Calculated properties

crystal & space group & case & theory & remark & highest phonon wavenumber at q = 0 (without LO–TO splitting) [cm-1] \\
\hline
rhombohedral Sb$_2$Se$_2$Te & R$\bar{3}$m, #166 & ε$_{biax}$ = -1% in the (0001) plane & PBE+D3(BJ) & without LO-TO splitting & 197 \\
ScTeCl & - & freestanding sheet, uniaxial ΔL/L$_0$ = +1.2% along the in-plane direction orthogonal to a shortest lattice vector & DFT-r2SCAN & without LO-TO splitting & 451 \\
NaHP2O6 & R32 & - & MACE-MPA-0 (machine-learned potential) & without LO-TO splitting & 1201 \\
tetragonal Ru$_2$Co$_2$Cu$_3$Al$_7$ & P4mm, #99 & - & PET-OMat-S (machine-learned potential) & without LO-TO splitting & 382 \\